Simulation summary

According to DFT-HSE06, Mn2GeAl (#123) (remark: doubtful: it includes the strain energy of another functional's geometry) has a ΔH_f of 0.35 eV/atom.
At the DFT-PBEsol level, Mg3HgAu2 (P4/mmm) shows a ΔH_f of -0.51 eV/atom.
At the DFT (LDA) level, Co2NiAl4 (#166) shows a ΔH_f of -0.60 eV/atom.
At the MACE-MPA-0 (machine-learned potential) level, ordered Sn0.5Si0.5O2 (#91) shows a ΔH_f of -2.11 eV/atom.
According to MACE-MPA-0 (machine-learned potential), Pd3Se (#63) has a ΔH_f of -0.15 eV/atom.
According to r2SCAN+rVV10, MoCoNiSi6 (#44) (remark: doubtful: it includes the strain energy of another functional's geometry) has a ΔH_f of -0.22 eV/atom.
At the DFT-r2SCAN level, Al3SiCP2N (#6) shows a ΔH_f of -0.64 eV/atom.
At the DFT-PBEsol level, Sr2CuPAs (#36) shows a ΔH_f of -0.82 eV/atom.
According to DFT-PBEsol, Mg2RuAl (#194) has a ΔH_f of -0.17 eV/atom.
At the DFT-PBEsol level, SrO4 (C2/c) shows a ΔH_f of -1.15 eV/atom.
At the PET-OMat-S (machine-learned potential) level, ordered Mg0.5Zn0.5NbPt2 (#166) shows a ΔH_f of -0.52 eV/atom.
At the DFT-PBEsol level, Pb2MgReO6 (#225) shows a ΔH_f of -1.69 eV/atom.
According to DFT-HSE06, MgAu2SnS4 (#111) (remark: doubtful: it includes the strain energy of another functional's geometry) has a ΔH_f of -0.45 eV/atom.
At the WC level, Ta2NbVO10 (#8) (remark: doubtful: it includes the strain energy of another functional's geometry) shows a ΔH_f of -2.63 eV/atom.
At the MACE-MPA-0 (machine-learned potential) level, PdNiSn (P4/nmm) shows a ΔH_f of -0.32 eV/atom.
At the r2SCAN+rVV10 level, ordered SnS0.75Se0.25Te (#156) shows a ΔH_f of -0.06 eV/atom.
According to DFT-HSE06, Ir3Si2 (#164) (remark: doubtful: it includes the strain energy of another functional's geometry) has a ΔH_f of -0.82 eV/atom.
At the PET-OMat-S (machine-learned potential) level, Sc4Si5Ge3 (Cm) shows a ΔH_f of -0.52 eV/atom.
According to DFT-HSE06, Sc3HfZn4 (#123) has a ΔH_f of -0.34 eV/atom.
At the DFT (LDA) level, Au8Ag3 (C2/m) (remark: doubtful: it includes the strain energy of another functional's geometry) shows a ΔH_f of -0.02 eV/atom.
According to DFT-r2SCAN, BaCa2Cu2Ga2 (R-3m) has a ΔH_f of -0.29 eV/atom.
At the DFT-PBEsol level, Cs2Lu2Bi2S (#139) shows a ΔH_f of -1.02 eV/atom.
According to r2SCAN+rVV10, Al2PN (Amm2) has a ΔH_f of -0.59 eV/atom.
At the DFT-r2SCAN level, TaAg2 (Immm) shows a ΔH_f of 0.40 eV/atom.
At the r2SCAN+rVV10 level, KCNO (Pbcm) (remark: doubtful: it includes the strain energy of another functional's geometry) shows a ΔH_f of -1.14 eV/atom.
At the DFT-PBEsol level, CdSn2Se2Te (#139) shows a ΔH_f of -0.38 eV/atom.
According to rVV10, C14N2H6SeO (P1) has a ΔH_f of -0.05 eV/atom.
According to optB86b-vdW, ordered CaZn2Al0.5Ga1.5 (#21) (remark: doubtful: it includes the strain energy of another functional's geometry) has a ΔH_f of -0.34 eV/atom.
According to PET-MAD-S 1.6+D3(BJ) (machine-learned potential), tetrachloromethane (#43) has a ΔH_f of -0.31 eV/atom.
According to vdW-DF-cx, YSc2As3 (#139) has a ΔH_f of -1.51 eV/atom.
According to DFT-HSE06, Sc5SiTe4 (#87) has a ΔH_f of -1.24 eV/atom.
At the DFT-HSE06 level, BaGa2Se2Te2 (#66) shows a ΔH_f of -1.09 eV/atom.